monoclinic AgInW$_{2}$O$_{8}$ (P2/c) by r²SCAN => elastic tensor component C$_{44}$ 59.1 GPa, elastic tensor component C$_{55}$ 34.8 GPa, elastic tensor component C$_{66}$ 24.0 GPa, elastic tensor component C$_{15}$ 0.0 GPa, elastic tensor component C$_{25}$ -7.4 GPa, elastic tensor component C$_{35}$ 4.2 GPa
Sr4Hf3ZrO12 (P-1) by r²SCAN => elastic tensor component C$_{44}$ 98.0 GPa, elastic tensor component C$_{55}$ 92.4 GPa, elastic tensor component C$_{66}$ 99.2 GPa, elastic tensor component C$_{14}$ 0.1 GPa, elastic tensor component C$_{15}$ -0.2 GPa, elastic tensor component C$_{16}$ 0.0 GPa
orthorhombic CdIn$_{2}$Cl$_{4}$ (Pbam) by r²SCAN+rVV10 => elastic tensor component C$_{11}$ 30.5 GPa, elastic tensor component C$_{12}$ 12.8 GPa, elastic tensor component C$_{13}$ 13.6 GPa, elastic tensor component C$_{22}$ 30.7 GPa, elastic tensor component C$_{23}$ 12.3 GPa, elastic tensor component C$_{33}$ 33.3 GPa
tetragonal Y$_{8}$Sn$_{5}$Sb (I$\bar{4}$) by r²SCAN => elastic tensor component C$_{11}$ 128 GPa, elastic tensor component C$_{12}$ 34.8 GPa, elastic tensor component C$_{13}$ 32.2 GPa, elastic tensor component C$_{33}$ 127 GPa, elastic tensor component C$_{44}$ 29.7 GPa, elastic tensor component C$_{66}$ 31.3 GPa
hexagonal Zr$_{5}$CuIn$_{3}$ (P$\bar{6}$2m) by r²SCAN => elastic tensor component C$_{11}$ 194 GPa, elastic tensor component C$_{12}$ 83.3 GPa, elastic tensor component C$_{13}$ 56.5 GPa, elastic tensor component C$_{33}$ 173 GPa, elastic tensor component C$_{44}$ 40.2 GPa
cesium bismuth uranium sulfide (Cs2Bi2US6) (C2/m) by r²SCAN+rVV10 => elastic tensor component C$_{44}$ 14.9 GPa, elastic tensor component C$_{55}$ 13.6 GPa, elastic tensor component C$_{66}$ 21.7 GPa, elastic tensor component C$_{15}$ -7.6 GPa, elastic tensor component C$_{25}$ 8.0 GPa, elastic tensor component C$_{35}$ -0.4 GPa
monoclinic TaVO$_{4}$ (P2/c) by r²SCAN+U => elastic tensor component C$_{46}$ 14.8 GPa
triclinic Gd$_{4}$Zr$_{3}$O$_{12}$ (P$\bar{1}$) by r²SCAN => elastic tensor component C$_{11}$ 267 GPa, elastic tensor component C$_{12}$ 131 GPa, elastic tensor component C$_{13}$ 124 GPa, elastic tensor component C$_{22}$ 283 GPa, elastic tensor component C$_{23}$ 109 GPa, elastic tensor component C$_{33}$ 229 GPa
SnGeS4 (C2/m) by r²SCAN+rVV10 => elastic tensor component C$_{44}$ 45.4 GPa, elastic tensor component C$_{55}$ 30.2 GPa, elastic tensor component C$_{66}$ 19.3 GPa, elastic tensor component C$_{15}$ -10.6 GPa, elastic tensor component C$_{25}$ -12.3 GPa, elastic tensor component C$_{35}$ -39.9 GPa
C14H12CdN4O5S2 (C2/c) by r²SCAN+rVV10 => elastic tensor component C$_{46}$ -5.8 GPa
orthorhombic Sr$_{2}$Ca$_{2}$Cu$_{3}$GaO$_{9}$ (Ima2) by r²SCAN => elastic tensor component C$_{11}$ 180 GPa, elastic tensor component C$_{12}$ 73.1 GPa, elastic tensor component C$_{13}$ 69.1 GPa, elastic tensor component C$_{22}$ 251 GPa, elastic tensor component C$_{23}$ 84.9 GPa, elastic tensor component C$_{33}$ 271 GPa
cubic ZrPdZn$_{2}$ (F$\bar{4}$3m) by r²SCAN => elastic tensor component C$_{11}$ 152 GPa, elastic tensor component C$_{12}$ 126 GPa, elastic tensor component C$_{44}$ 55.4 GPa